Hf0.6Sr0.33Ti0.07O1.67 glass
functional: r²SCAN with HSE06's shift
remark: a learned potential made the glass
computed optical band gap Eg from the Tauc plot: 4.90 eV
index of refraction at 633 nm: 1.967

Ge0.41Te0.59 glass
functional: r²SCAN with HSE06's shift
remark: a learned potential made the glass
index of refraction at 1550 nm: 4.578

Si0.15Sb0.45Te0.4 glass
functional: r²SCAN with HSE06's shift
remark: a learned potential made the glass; this method failed a lab check: Tauc gap, between like materials
computed optical band gap Eg from the Tauc plot: 0.580 eV

Hf0.45Zr0.28Si0.17Y0.1O1.95 glass
functional: r²SCAN+rVV10
remark: a learned potential made the glass
dens.: 6.722 g/cm³
E-modulus: 129 GPa
average coordination number of the cations: 6.03
mean bond length: 2.083 angstrom
formation energy per atom (E_form): -3.58 eV/atom

amorphous In50Si30Ga11Al9 oxide
functional: r²SCAN+rVV10
remark: a learned potential made the glass
dens.: 4.983 g/cm³
E-modulus: 95.5 GPa
average coordination number of the cations: 4.94
mean bond length: 1.973 angstrom
formation energy per atom (E_form): -2.32 eV/atom

non-crystalline Ni0.63Ta0.13B0.24
functional: r2SCAN
remark: a learned potential made the glass
dens.: 10.17 g/cm³
mean bond length: 2.431 angstrom
formation energy per atom (E_form): -0.196 eV/atom

amorphous Zr87Sc13 oxynitride with 49% N
functional: r²SCAN+rVV10
remark: a learned potential made the glass
dens.: 5.293 g/cm³
E-modulus: 137 GPa
average coordination number of the cations: 5.67
mean bond length: 2.151 angstrom
formation energy per atom (E_form): -2.64 eV/atom

As0.24Se0.76 glass
functional: a learned potential
dens.: 4.191 g/cm³
total atomic number density: 32.36 atoms/nm³
mean number of nearest neighbours per atom: 2.244

In0.47Al0.4Zn0.13O1.435 glass
functional: r2SCAN
remark: a learned potential made the glass
static k value: 12.2

Si–N–H glass (57 at.% Si, 17 at.% N and 26 at.% H, mass density 2.243 g cm⁻³)
functional: r²SCAN+rVV10
remark: a learned potential made the glass
E-modulus: 96.3 GPa
mean bond length: 2.110 angstrom
formation energy per atom (E_form): -0.156 eV/atom
pressure (−Tr(σ)/3): 2.1 GPa

Ge0.07As0.25Se0.68 glass
functional: r2SCAN
remark: a learned potential made the glass
static k value: 9.22

SiSrLaOxNy glass (Si:Sr:La = 59:24:17, O:N = 66:34)
functional: r²SCAN with HSE06's shift
remark: a learned potential made the glass
index of refraction at 633 nm: 1.838

amorphous In50Si30Zn20 oxide
functional: r²SCAN+rVV10
remark: a learned potential made the glass
dens.: 5.260 g/cm³
E-modulus: 94.8 GPa
average coordination number of the cations: 4.83
mean bond length: 1.992 angstrom
formation energy per atom (E_form): -2.16 eV/atom

Sb0.4Se0.54S0.06 glass
functional: r²SCAN with HSE06's shift
remark: a learned potential made the glass
index of refraction at 1550 nm: 3.262

non-crystalline Co0.63Ni0.23Nb0.14
functional: r2SCAN
remark: a learned potential made the glass
dens.: 8.927 g/cm³
mean number of nearest neighbours: 12.3
mean bond length: 2.557 angstrom
formation energy per atom (E_form): 0.0672 eV/atom

Hf0.48Y0.2Al0.17La0.15O1.74 glass
functional: r2SCAN
remark: a learned potential made the glass
static k value: 19.5

amorphous Sb6Se73S21
functional: r2SCAN
remark: a learned potential made the glass
static k value: 8.27

Ge0.35Te0.44Se0.21 glass
functional: r2SCAN
remark: a learned potential made the glass
static k value: 19.7

a-Sn26Hf7.3O66.7
functional: r2SCAN
remark: a learned potential made the glass
static k value: 15.3

Ge0.32Te0.34Se0.34 glass
functional: r²SCAN+rVV10
remark: a learned potential made the glass
dens.: 4.863 g/cm³
E-modulus: 19.9 GPa
mean number of nearest neighbours: 2.63
mean bond length: 2.517 angstrom
formation energy per atom (E_form): -0.0712 eV/atom

Hf0.49Al0.27Ti0.24O1.865 glass
functional: r²SCAN+rVV10
remark: a learned potential made the glass
dens.: 6.728 g/cm³
E-modulus: 141 GPa
average coordination number of the cations: 5.75
mean bond length: 2.001 angstrom
formation energy per atom (E_form): -3.49 eV/atom

Y0.9Hf0.1O1.55 glass
functional: r2SCAN
remark: a learned potential made the glass
static k value: 18.6

Si0.52Sr0.39Mg0.09O1.52 glass
functional: r²SCAN with HSE06's shift
remark: a learned potential made the glass
computed optical band gap Eg from the Tauc plot: 6.04 eV
index of refraction at 633 nm: 1.630

SiAlCaOxNy glass (Si:Al:Ca = 64:31:5, O:N = 42:58)
functional: r²SCAN with HSE06's shift
remark: a learned potential made the glass
computed optical band gap Eg from the Tauc plot: 4.99 eV
index of refraction at 633 nm: 1.848